DFT results

Task: estimate the r2SCAN+rVV10 result for a neutral Sb atom on Si's site in clean Si(001)-2×1, with its top layer of P (2.36 nm² cell) (remark: this method missed its lab check; a carrier lies partly on the slab's underside; a state is metallic, and so sensitive to the k-mesh; includes a rearrangement of the surface).
Answer: segregation energy from the ninth atomic layer to the third atomic layer (under a dimer row), negative if favorable 0.15 eV

Q: What does HSE06-D3(BJ)//r2SCAN+rVV10 give for a neutral Te atom on Si's site in hydrogen-passivated silicon (001) 2×1 surface at −3.0% strain parallel to the surface (2.22 nm² surface cell) (remark: r2SCAN+rVV10 missed its lab check; includes a rearrangement of the surface; its electronic state is in doubt)?
A: The segregation energy from the ninth to the third atomic layer (under a dimer row), negative if favourable is -0.58 eV.